Relaxed structures from a DFT study of a W vacancy near the interface of amorphous HfO2 on monolayer WSe2

They can include metastable forms and reference structures, such as a clean host or a free molecule. Learned potentials proposed many of the starting structures, and made any amorphous part.

A periodic cell (H8Hf50O104Se32W15, charge -3, net moment 1 μB), relaxed in r2SCAN+rVV10:
209
Lattice="13.1978 0 0 0 11.4296 0 0 0 20.1295" pbc="T T T"
Se 8.852 0.758 1.454
Se 7.043 3.49 1.539
Se 10.459 3.587 1.497
Se 5.354 6.367 1.522
Se 8.721 6.41 1.463
Se 12.06 6.452 1.547
Se 7.07 9.332 1.518
Se 10.389 9.317 1.538
Se 2.116 0.718 1.648
Se 12.11 0.742 1.566
Se 3.721 3.518 1.622
Se 0.499 3.59 1.583
Se 2.107 6.464 1.608
Se 0.495 9.315 1.595
Se 5.438 0.69 1.717
Se 3.759 9.368 1.679
W 8.815 2.627 3.143
W 7.071 5.446 3.143
W 8.725 8.298 3.135
W 12.042 2.644 3.23
W 3.732 5.449 3.236
W 0.456 5.491 3.248
W 10.394 5.485 3.162
W 5.439 8.264 3.182
W 12.022 8.35 3.221
W 10.416 11.254 3.173
W 2.084 2.614 3.306
W 5.378 2.645 3.283
W 2.116 8.359 3.286
W 0.482 11.203 3.3
W 3.72 11.271 3.359
Se 8.692 0.721 4.731
Se 7.058 9.281 4.749
Se 7.146 3.557 4.812
Se 5.437 6.383 4.823
Se 8.714 6.416 4.801
Se 10.312 9.317 4.829
Se 11.995 0.744 4.911
Se 0.431 3.61 4.941
Se 3.726 3.589 4.938
Se 10.375 3.612 4.855
Se 2.096 6.436 4.906
Se 11.98 6.45 4.888
Se 0.443 9.278 4.941
Se 3.841 9.272 4.917
Se 2.072 0.734 5.018
Se 5.444 0.793 5.062
H 3.014 5.866 6.952
H 5.935 6.598 7.025
O 5.468 3.464 7.249
H 8.456 7.148 7.246
H 0.368 0.333 7.507
O 3.558 6.087 7.725
O 0.124 10.849 7.733
O 0.941 2.054 7.771
O 10.934 2.546 7.784
Hf 5.937 1.671 7.905
O 6.181 6.281 7.913
O 8.393 7.754 8.001
O 2.809 9.37 8.206
O 4.017 0.952 8.301
O 7.943 1.34 8.416
O 13.075 4.998 8.539
O 1.035 7.646 8.546
Hf 12.667 3.109 8.598
Hf 5.019 4.673 8.728
O 11.931 8.63 8.915
O 6.015 11.112 8.906
O 10.67 6.38 9.036
Hf 2.393 1.875 9.085
O 3.183 3.775 9.143
Hf 2.989 7.494 9.108
Hf 0.658 9.63 9.106
Hf 9.873 2.02 9.284
Hf 10.004 8.248 9.307
O 5.009 8.511 9.35
Hf 4.072 10.467 9.287
Hf 6.832 7.475 9.48
O 5.827 2.865 9.648
O 8.744 3.742 9.59
Hf 12.729 6.669 9.561
O 9.835 11.221 9.664
O 2.094 11.383 9.816
O 8.106 9.198 9.881
Hf 7.764 11.232 9.863
O 11.797 1.326 10.114
O 0.847 2.91 10.219
O 6.491 5.468 10.211
O 4.075 6.039 10.221
O 11.265 3.613 10.332
Hf 9.9 5.162 10.598
O 1.631 6.221 10.602
O 2.247 9.02 10.63
O 8.794 7.024 10.728
O 13.033 10.553 10.914
Hf 7.252 3.295 10.992
Hf 2.366 4.348 10.985
O 8.339 1.443 11.062
O 3.177 2.102 11.131
O 13.116 7.999 11.195
O 10.489 8.992 11.219
Hf 11.151 11.136 11.238
O 11.558 6.044 11.4
O 4.287 10.744 11.358
O 6.389 7.835 11.603
O 7.034 10.494 11.699
Hf 12.631 2.643 11.753
Hf 1.669 10.953 11.842
Hf 5.23 6.058 11.903
O 8.828 4.326 12.115
Hf 1.727 7.713 12.137
Hf 8.444 8.758 12.075
O 6.266 1.885 12.318
Hf 4.365 1.254 12.433
O 0.873 4.197 12.367
O 3.751 4.671 12.381
O 6.304 4.413 12.525
O 3.818 7.794 12.49
O 0.712 1.203 12.64
O 11.181 1.291 12.559
Hf 5.284 9.365 12.632
Hf 11.7 7.632 12.66
O 9.337 10.639 12.896
Hf 7.609 0.495 13.166
O 1.354 9.448 13.166
O 11.761 3.695 13.298
O 2.917 0.134 13.355
O 9.742 8.039 13.516
O 0.435 7.028 13.574
O 7.171 8.937 13.734
O 5.573 11.267 13.663
O 8.566 2.22 13.798
O 11.945 9.438 13.753
Hf 7.827 4.2 13.928
O 3.657 2.45 13.988
Hf 0.014 5.008 14.104
O 7.96 6.203 14.124
O 5.239 6.288 14.074
Hf 10.541 2.367 14.193
O 11.421 6.167 14.152
Hf 4.263 4.331 14.418
Hf 1.83 1.494 14.462
O 2.669 5.573 14.569
O 4.832 8.973 14.651
O 0.625 3.064 14.804
Hf 10.247 9.946 14.782
O 10.585 0.532 15.044
O 6.214 3.821 15.073
O 9.575 4.231 15.137
Hf 6.634 7.546 15.134
Hf 0.346 9.304 15.138
O 7.643 0.029 15.164
Hf 9.737 6.456 15.177
Hf 3.512 7.267 15.24
O 1.155 11.223 15.441
Hf 5.596 10.719 15.648
O 2.186 8.654 15.757
O 10.14 8.284 15.997
O 11.444 2.591 16.073
O 13.134 5.113 16.108
O 11.928 10.112 16.206
O 5.18 7.079 16.424
O 2.24 2.06 16.46
O 4.178 3.97 16.519
O 7.93 6.811 16.479
O 13.127 7.801 16.616
O 6.629 9.373 16.699
O 6.002 1.121 16.756
O 3.962 11.071 16.85
O 8.063 2.843 16.898
Hf 0.187 3.175 16.883
O 9.539 10.65 16.912
Hf 11.378 0.55 17.021
O 2.934 6.528 17.042
Hf 8.187 0.756 17.072
Hf 6.132 3.359 17.081
O 10.207 5.801 17.086
Hf 10.052 3.707 17.245
Hf 1.908 0.106 17.399
O 0.028 1.151 17.575
Hf 12.376 6.127 17.807
Hf 1.689 7.948 17.81
O 9.921 1.633 17.899
Hf 10.572 8.983 17.871
O 6.401 5.101 18.05
Hf 3.144 3.105 18.079
O 11.869 4.085 18.123
Hf 4.676 6.414 18.235
O 1.356 9.891 18.24
O 1.349 3.748 18.348
Hf 8.075 6.403 18.372
Hf 4.997 0.52 18.555
O 8.768 8.386 18.628
O 7.246 0.017 18.661
O 5.14 2.606 18.682
O 3.026 1.132 18.793
O 0.775 6.566 18.848
O 11.35 7.508 18.801
Hf 6.928 9.401 18.809
O 11.409 10.676 18.752
O 8.962 4.555 18.906
O 6.376 7.437 18.9
O 3.561 8.004 18.954
O 3.535 4.941 19.14
H 4.02 8.847 19.217
O 5.096 10.069 19.188
H 2.623 5.271 19.275
H 12.202 10.647 19.303
H 8.501 3.979 19.537

A periodic cell (H8Hf50O104Se32W15, charge -3, net moment 1 μB), relaxed in r2SCAN+rVV10:
209
Lattice="13.1978 0 0 0 11.4296 0 0 0 20.1295" pbc="T T T"
Se 8.89 0.794 1.472
Se 10.483 3.613 1.505
Se 5.352 6.39 1.541
Se 8.72 6.405 1.457
Se 7.064 9.333 1.515
Se 12.142 0.766 1.568
Se 3.728 3.534 1.627
Se 7.044 3.489 1.563
Se 0.513 3.606 1.595
Se 2.107 6.472 1.62
Se 12.06 6.476 1.555
Se 0.479 9.329 1.606
Se 10.352 9.35 1.574
Se 2.148 0.722 1.68
Se 5.467 0.697 1.749
Se 3.722 9.369 1.65
W 8.671 8.271 3.15
W 8.851 2.661 3.159
W 12.062 2.66 3.242
W 3.735 5.458 3.248
W 7.082 5.458 3.151
W 10.398 5.509 3.172
W 5.39 8.322 3.181
W 12.009 8.366 3.232
W 10.447 11.314 3.188
W 2.104 2.638 3.319
W 5.356 2.638 3.299
W 0.453 5.508 3.259
W 2.112 8.373 3.293
W 0.489 11.218 3.31
W 3.759 11.209 3.368
Se 7.065 9.329 4.71
Se 8.756 0.782 4.771
Se 7.145 3.559 4.811
Se 5.442 6.42 4.818
Se 8.715 6.408 4.827
Se 10.283 9.348 4.82
Se 12.029 0.768 4.934
Se 10.4 3.642 4.871
Se 2.095 6.449 4.913
Se 11.979 6.474 4.9
Se 0.433 9.291 4.948
Se 2.108 0.733 5.008
Se 0.446 3.627 4.953
Se 3.731 3.61 4.96
Se 3.814 9.263 4.954
Se 5.466 0.801 5.077
H 3.02 5.859 6.953
H 5.933 6.576 7.025
O 5.471 3.449 7.255
H 8.466 7.119 7.257
H 0.375 0.321 7.511
O 3.559 6.075 7.731
O 0.127 10.839 7.741
O 0.945 2.042 7.774
O 10.938 2.533 7.789
Hf 5.941 1.655 7.908
O 6.182 6.265 7.915
O 8.396 7.736 8.003
O 2.811 9.356 8.213
O 4.021 0.938 8.307
O 7.947 1.325 8.421
O 13.079 4.986 8.544
Hf 12.671 3.097 8.603
O 1.037 7.634 8.552
Hf 5.022 4.659 8.732
O 11.934 8.618 8.92
O 6.019 11.096 8.908
O 10.674 6.367 9.041
Hf 2.396 1.862 9.089
O 3.185 3.761 9.147
Hf 2.991 7.48 9.114
Hf 0.661 9.618 9.112
Hf 9.876 2.005 9.287
Hf 10.007 8.235 9.31
Hf 4.075 10.454 9.292
O 5.011 8.496 9.353
Hf 6.835 7.459 9.482
O 8.748 3.728 9.594
Hf 12.732 6.657 9.566
O 5.83 2.852 9.654
O 9.838 11.205 9.668
O 2.096 11.371 9.823
O 8.108 9.183 9.881
Hf 7.768 11.218 9.866
O 11.798 1.313 10.12
O 0.85 2.896 10.224
O 6.494 5.455 10.215
O 4.077 6.023 10.226
O 11.27 3.6 10.336
Hf 9.904 5.149 10.602
O 1.633 6.209 10.607
O 2.249 9.008 10.637
O 8.797 7.01 10.733
O 13.035 10.54 10.92
Hf 7.256 3.28 10.996
Hf 2.37 4.334 10.989
O 8.343 1.428 11.067
O 3.18 2.09 11.136
O 13.118 7.986 11.201
O 10.491 8.977 11.223
Hf 11.152 11.122 11.244
O 11.561 6.031 11.406
O 4.293 10.73 11.361
O 6.393 7.821 11.606
O 7.04 10.479 11.702
Hf 12.634 2.629 11.757
Hf 1.671 10.94 11.848
Hf 5.233 6.044 11.907
O 8.832 4.312 12.119
Hf 1.73 7.7 12.143
Hf 8.448 8.743 12.078
O 6.269 1.872 12.323
Hf 4.368 1.241 12.436
O 0.876 4.184 12.371
O 3.755 4.656 12.386
O 6.309 4.4 12.529
O 3.821 7.78 12.492
O 0.715 1.19 12.646
O 11.184 1.278 12.565
Hf 5.287 9.35 12.634
Hf 11.702 7.618 12.665
O 9.342 10.626 12.9
Hf 7.614 0.482 13.168
O 1.357 9.435 13.172
O 11.765 3.681 13.303
O 2.92 0.121 13.358
O 9.744 8.026 13.522
O 0.438 7.014 13.579
O 7.174 8.922 13.737
O 5.578 11.252 13.664
O 8.57 2.206 13.803
O 11.948 9.424 13.759
Hf 7.831 4.186 13.932
O 3.662 2.435 13.993
Hf 0.017 4.994 14.108
O 7.964 6.188 14.129
O 5.242 6.274 14.078
Hf 10.545 2.354 14.199
O 11.424 6.154 14.157
Hf 4.267 4.316 14.422
Hf 1.834 1.48 14.467
O 2.672 5.559 14.574
O 4.835 8.959 14.653
O 0.63 3.052 14.809
Hf 10.25 9.933 14.788
O 10.588 0.518 15.051
O 6.219 3.81 15.077
O 9.579 4.218 15.143
Hf 6.637 7.531 15.137
Hf 0.35 9.291 15.143
O 7.649 0.012 15.165
Hf 9.74 6.443 15.183
Hf 3.516 7.252 15.245
O 1.159 11.21 15.446
Hf 5.601 10.704 15.647
O 2.19 8.64 15.761
O 10.146 8.271 16.002
O 11.449 2.577 16.079
O 13.137 5.1 16.113
O 11.932 10.099 16.212
O 5.185 7.065 16.429
O 2.243 2.047 16.465
O 4.182 3.955 16.523
O 7.933 6.801 16.482
O 13.13 7.787 16.621
O 6.632 9.36 16.701
O 6.007 1.107 16.753
O 3.967 11.058 16.85
O 8.067 2.829 16.9
Hf 0.191 3.163 16.887
O 9.543 10.636 16.917
Hf 11.382 0.537 17.027
O 2.939 6.514 17.047
Hf 8.192 0.743 17.073
Hf 6.138 3.347 17.086
O 10.204 5.788 17.095
Hf 10.055 3.693 17.251
Hf 1.91 0.093 17.405
O 0.033 1.138 17.581
Hf 12.38 6.114 17.812
Hf 1.693 7.935 17.813
O 9.924 1.619 17.904
Hf 10.577 8.97 17.877
Hf 3.148 3.092 18.083
O 11.873 4.073 18.128
O 6.407 5.088 18.053
Hf 4.683 6.402 18.241
O 1.36 9.877 18.244
O 1.353 3.734 18.353
Hf 8.084 6.388 18.376
Hf 5.002 0.506 18.546
O 8.773 8.374 18.632
O 7.251 0.006 18.663
O 5.145 2.59 18.685
O 3.032 1.117 18.796
O 11.354 7.495 18.806
Hf 6.933 9.388 18.809
O 11.413 10.664 18.76
O 8.963 4.537 18.912
O 0.779 6.553 18.852
O 6.384 7.424 18.904
O 3.568 7.997 18.95
O 3.54 4.929 19.143
H 4.029 8.841 19.21
O 5.101 10.06 19.192
H 2.628 5.259 19.28
H 12.207 10.63 19.309
H 8.501 3.964 19.544

A periodic cell (H8Hf50O104Se32W15, charge -3, net moment 1 μB), relaxed in r2SCAN+rVV10:
209
Lattice="13.1978 0 0 0 11.4296 0 0 0 20.1295" pbc="T T T"
Se 8.711 6.42 1.447
Se 8.855 0.798 1.497
Se 10.464 3.621 1.503
Se 5.342 6.401 1.525
Se 12.048 6.491 1.546
Se 7.056 9.342 1.495
Se 12.117 0.781 1.569
Se 7.044 3.506 1.556
Se 0.496 3.622 1.586
Se 3.714 3.551 1.61
Se 2.095 6.489 1.607
Se 0.469 9.347 1.595
Se 3.717 9.387 1.64
Se 10.348 9.369 1.561
Se 2.128 0.743 1.663
Se 5.446 0.718 1.709
W 7.07 5.476 3.141
W 8.668 8.291 3.133
W 8.835 2.68 3.168
W 12.046 2.678 3.238
W 0.443 5.526 3.248
W 3.724 5.475 3.235
W 10.388 5.523 3.164
W 5.39 8.33 3.163
W 12 8.382 3.222
W 10.427 11.321 3.189
W 2.092 2.655 3.305
W 5.345 2.665 3.284
W 2.103 8.391 3.28
W 0.479 11.234 3.3
W 3.744 11.24 3.346
Se 7.056 9.365 4.678
Se 8.77 0.818 4.815
Se 7.133 3.583 4.807
Se 5.43 6.436 4.807
Se 8.703 6.43 4.814
Se 10.276 9.36 4.815
Se 12.016 0.783 4.925
Se 0.436 3.644 4.943
Se 3.719 3.626 4.949
Se 10.391 3.663 4.869
Se 2.087 6.468 4.901
Se 11.97 6.49 4.891
Se 0.426 9.308 4.937
Se 3.812 9.288 4.932
Se 2.099 0.753 4.997
Se 5.467 0.817 5.047
H 3.006 5.872 6.945
H 5.918 6.595 7.016
O 5.458 3.465 7.245
H 8.455 7.136 7.248
H 0.364 0.34 7.503
O 3.547 6.091 7.72
O 0.115 10.856 7.729
O 0.934 2.06 7.764
O 10.928 2.553 7.779
Hf 5.929 1.672 7.897
O 6.17 6.283 7.905
O 8.384 7.754 7.993
O 2.8 9.374 8.2
O 4.009 0.955 8.294
O 7.934 1.343 8.412
O 13.068 5.004 8.534
O 1.026 7.652 8.542
Hf 12.66 3.115 8.594
Hf 5.01 4.676 8.722
O 11.922 8.636 8.91
O 6.006 11.114 8.899
O 10.662 6.386 9.03
Hf 2.386 1.879 9.079
O 3.173 3.779 9.138
Hf 2.98 7.498 9.103
Hf 0.649 9.636 9.101
Hf 9.865 2.022 9.276
Hf 9.995 8.253 9.301
O 4.999 8.514 9.342
Hf 4.064 10.471 9.281
Hf 6.823 7.477 9.473
O 5.819 2.869 9.643
O 8.738 3.745 9.584
Hf 12.72 6.675 9.556
O 9.826 11.222 9.658
O 2.085 11.388 9.811
O 8.095 9.201 9.872
Hf 7.756 11.236 9.857
O 11.785 1.33 10.11
O 0.839 2.913 10.214
O 6.482 5.473 10.204
O 4.066 6.042 10.216
O 11.26 3.619 10.326
Hf 9.892 5.166 10.592
O 1.622 6.227 10.597
O 2.238 9.025 10.625
O 8.785 7.028 10.722
O 13.024 10.558 10.909
Hf 7.245 3.297 10.986
Hf 2.357 4.352 10.979
O 8.332 1.446 11.057
O 3.168 2.105 11.125
O 13.107 8.004 11.191
O 10.479 8.995 11.213
Hf 11.14 11.14 11.234
O 11.549 6.049 11.395
O 4.279 10.748 11.352
O 6.38 7.839 11.596
Hf 12.621 2.647 11.748
O 7.027 10.498 11.693
Hf 1.661 10.959 11.837
Hf 5.222 6.061 11.897
O 8.821 4.33 12.109
Hf 1.718 7.718 12.132
Hf 8.435 8.761 12.068
O 6.258 1.889 12.313
Hf 4.357 1.258 12.427
O 0.864 4.202 12.362
O 3.743 4.673 12.375
O 6.298 4.418 12.517
O 3.808 7.798 12.484
O 0.704 1.208 12.635
O 11.174 1.294 12.556
Hf 5.275 9.369 12.625
Hf 11.69 7.636 12.655
O 9.329 10.644 12.89
Hf 7.601 0.499 13.16
O 1.346 9.454 13.16
O 2.909 0.139 13.349
O 11.753 3.699 13.294
O 9.732 8.044 13.511
O 0.426 7.034 13.569
O 7.162 8.941 13.726
O 11.936 9.443 13.747
O 5.565 11.271 13.657
O 8.558 2.224 13.792
Hf 7.819 4.203 13.921
O 3.649 2.453 13.983
Hf 0.005 5.013 14.099
O 7.952 6.206 14.117
O 11.412 6.171 14.147
O 5.23 6.291 14.067
Hf 10.532 2.371 14.189
Hf 4.254 4.335 14.412
Hf 1.822 1.498 14.457
O 2.659 5.578 14.562
O 4.824 8.977 14.644
O 0.618 3.07 14.8
Hf 10.239 9.95 14.777
O 10.573 0.536 15.042
O 6.206 3.825 15.065
O 9.567 4.236 15.133
Hf 6.625 7.55 15.126
Hf 0.338 9.309 15.132
O 7.635 0.033 15.158
Hf 9.727 6.46 15.172
Hf 3.503 7.272 15.232
O 1.147 11.228 15.436
Hf 5.587 10.724 15.641
O 2.178 8.659 15.75
O 10.136 8.288 15.991
O 11.436 2.595 16.069
O 13.123 5.118 16.103
O 11.921 10.118 16.2
O 5.172 7.084 16.416
O 2.232 2.065 16.456
O 4.17 3.974 16.512
O 7.921 6.821 16.47
O 13.118 7.806 16.611
O 6.621 9.377 16.689
O 5.995 1.124 16.752
O 3.954 11.076 16.844
O 8.056 2.845 16.891
Hf 0.179 3.179 16.878
O 9.531 10.653 16.911
Hf 11.37 0.554 17.018
O 2.926 6.533 17.034
Hf 8.18 0.76 17.066
Hf 6.125 3.363 17.074
O 10.189 5.806 17.086
Hf 10.042 3.71 17.242
Hf 1.902 0.11 17.394
O 0.021 1.156 17.57
Hf 12.369 6.132 17.803
Hf 1.682 7.953 17.802
O 9.913 1.636 17.898
Hf 10.567 8.987 17.866
O 6.396 5.105 18.039
Hf 3.136 3.11 18.073
O 11.86 4.091 18.118
Hf 4.671 6.419 18.227
O 1.346 9.896 18.235
O 1.34 3.753 18.343
Hf 8.073 6.404 18.363
Hf 4.991 0.526 18.552
O 8.763 8.39 18.621
O 7.241 0.022 18.658
O 5.132 2.613 18.676
O 11.41 10.677 18.749
O 3.019 1.137 18.788
O 0.769 6.571 18.841
O 11.343 7.512 18.797
Hf 6.922 9.403 18.796
O 8.951 4.553 18.903
O 6.372 7.439 18.891
O 3.557 8.013 18.94
O 3.526 4.95 19.13
H 4.019 8.857 19.197
O 5.09 10.073 19.177
H 2.614 5.28 19.265
H 12.219 10.633 19.276
H 8.487 3.982 19.535

A periodic cell (H8Hf50O104Se32W15, charge -3, net moment 1 μB), relaxed in r2SCAN+rVV10:
209
Lattice="13.1978 0 0 0 11.4296 0 0 0 20.1295" pbc="T T T"
Se 8.644 6.348 1.366
Se 12.107 0.77 1.542
Se 6.995 3.434 1.512
Se 10.399 3.492 1.471
Se 6.948 9.235 1.496
Se 5.348 0.732 1.638
Se 0.446 3.624 1.594
Se 3.659 3.573 1.603
Se 5.307 6.441 1.574
Se 2.049 6.492 1.62
Se 11.975 6.484 1.568
Se 0.408 9.345 1.621
Se 3.653 9.379 1.645
Se 8.692 0.578 1.711
Se 2.077 0.744 1.662
Se 10.209 9.303 1.774
W 7.032 5.385 3.091
W 10.312 5.403 3.109
W 8.755 2.643 3.175
W 3.682 5.482 3.244
W 5.318 8.405 3.233
W 12.01 2.64 3.251
W 2.054 2.661 3.302
W 5.297 2.658 3.253
W 0.393 5.523 3.256
W 2.053 8.393 3.299
W 11.997 8.361 3.282
W 0.441 11.249 3.324
W 3.697 11.225 3.33
W 10.592 11.344 3.291
W 8.263 10.018 3.353
Se 8.662 6.542 4.549
Se 8.685 0.678 4.812
Se 7.073 3.558 4.806
Se 5.436 6.429 4.785
Se 0.399 3.648 4.944
Se 3.69 3.624 4.943
Se 10.322 3.601 4.878
Se 11.871 6.433 4.88
Se 2.043 6.461 4.917
Se 10.264 9.37 4.891
Se 2.088 0.764 4.995
Se 5.432 0.811 4.954
Se 12.072 0.83 5.035
Se 0.401 9.313 4.978
Se 3.713 9.32 4.967
Se 6.862 9.262 5.162
H 3.027 5.843 6.953
H 5.968 6.569 7.011
O 5.464 3.436 7.25
H 8.477 7.139 7.217
H 0.398 0.326 7.524
O 3.575 6.071 7.72
O 0.967 2.043 7.768
O 10.955 2.528 7.788
O 0.147 10.844 7.752
Hf 5.961 1.662 7.933
O 6.2 6.258 7.905
O 8.419 7.721 7.992
O 2.829 9.357 8.209
O 4.038 0.933 8.292
O 7.967 1.325 8.418
O 13.099 4.983 8.537
O 1.059 7.63 8.544
Hf 12.691 3.096 8.595
Hf 5.035 4.662 8.724
O 11.955 8.614 8.912
O 6.036 11.106 8.92
O 10.696 6.364 9.037
Hf 2.417 1.861 9.082
O 3.203 3.762 9.143
Hf 3.013 7.48 9.105
Hf 0.682 9.613 9.112
Hf 9.901 2.006 9.296
Hf 10.026 8.231 9.295
O 5.034 8.497 9.339
Hf 4.095 10.451 9.292
Hf 6.856 7.455 9.471
O 5.853 2.85 9.648
O 8.767 3.728 9.596
Hf 12.752 6.655 9.559
O 9.86 11.21 9.667
O 2.122 11.372 9.821
O 8.127 9.182 9.87
Hf 7.791 11.216 9.867
O 11.822 1.309 10.119
O 0.869 2.894 10.216
O 6.513 5.448 10.211
O 4.105 6.032 10.218
O 11.286 3.594 10.33
Hf 9.924 5.149 10.599
O 1.658 6.206 10.601
O 2.275 9.003 10.631
O 8.816 7.009 10.722
O 13.061 10.537 10.917
Hf 7.278 3.289 11
Hf 2.389 4.331 10.987
O 8.361 1.43 11.064
O 3.202 2.095 11.128
O 13.143 7.986 11.19
O 10.51 8.977 11.211
Hf 11.177 11.115 11.239
O 11.586 6.028 11.397
O 4.309 10.726 11.363
O 6.413 7.82 11.597
O 7.059 10.475 11.702
Hf 12.656 2.622 11.751
Hf 1.697 10.935 11.846
Hf 5.255 6.048 11.907
O 8.843 4.326 12.118
Hf 1.754 7.695 12.137
Hf 8.467 8.738 12.073
O 6.285 1.874 12.314
Hf 4.384 1.244 12.432
O 0.896 4.179 12.364
O 3.772 4.666 12.383
O 6.323 4.402 12.534
O 3.845 7.781 12.496
O 0.74 1.187 12.635
O 11.21 1.266 12.563
Hf 5.311 9.345 12.641
Hf 11.725 7.617 12.654
O 9.355 10.623 12.899
Hf 7.629 0.485 13.161
O 1.378 9.43 13.166
O 11.777 3.68 13.286
O 2.94 0.123 13.358
O 9.768 8.021 13.507
O 0.457 7.005 13.561
O 7.196 8.904 13.739
O 11.968 9.425 13.75
O 5.59 11.259 13.657
O 8.584 2.208 13.786
Hf 7.847 4.185 13.94
O 3.681 2.442 13.989
Hf 0.029 4.991 14.097
O 11.444 6.153 14.144
O 5.27 6.286 14.085
Hf 10.561 2.351 14.187
O 7.98 6.186 14.156
Hf 4.287 4.326 14.421
Hf 1.85 1.486 14.461
O 2.702 5.574 14.571
O 4.856 8.976 14.659
O 0.636 3.046 14.79
Hf 10.27 9.933 14.778
O 10.577 0.52 15.052
O 6.234 3.829 15.089
O 9.6 4.206 15.119
Hf 0.366 9.297 15.139
O 7.638 0.036 15.164
Hf 9.769 6.447 15.181
Hf 3.544 7.269 15.242
Hf 6.677 7.524 15.168
O 1.166 11.221 15.44
Hf 5.593 10.738 15.637
O 2.211 8.655 15.749
O 10.127 8.285 15.998
O 11.472 2.568 16.061
O 13.176 5.095 16.101
O 11.937 10.101 16.205
O 5.206 7.083 16.444
O 2.244 2.065 16.462
O 4.197 3.966 16.522
O 7.96 6.778 16.544
O 13.153 7.787 16.595
O 6.65 9.377 16.68
O 6.009 1.13 16.769
O 3.964 11.088 16.833
O 8.077 2.842 16.877
Hf 0.208 3.159 16.878
O 9.535 10.645 16.916
Hf 11.387 0.535 17.026
O 10.33 5.771 17.017
O 2.953 6.531 17.041
Hf 8.198 0.766 17.063
Hf 6.152 3.374 17.102
Hf 10.085 3.704 17.217
Hf 1.912 0.106 17.4
O 0.037 1.137 17.581
Hf 12.399 6.107 17.791
Hf 1.697 7.947 17.803
O 9.933 1.629 17.898
Hf 10.552 8.972 17.882
Hf 3.153 3.112 18.08
O 11.899 4.059 18.119
O 6.388 5.109 18.104
O 1.361 9.889 18.234
Hf 4.672 6.428 18.254
O 1.358 3.746 18.35
Hf 8.047 6.396 18.482
Hf 4.997 0.536 18.566
O 7.262 0.026 18.665
O 5.146 2.619 18.693
O 8.755 8.398 18.659
Hf 6.928 9.421 18.716
O 3.03 1.137 18.791
O 8.998 4.544 18.838
O 0.791 6.573 18.848
O 11.353 7.491 18.774
O 11.399 10.657 18.762
O 6.359 7.465 18.948
O 3.557 8.02 18.955
O 3.527 4.955 19.14
O 5.097 10.069 19.145
H 4.026 8.866 19.195
H 2.611 5.279 19.265
H 12.187 10.617 19.32
H 8.662 4.019 19.579
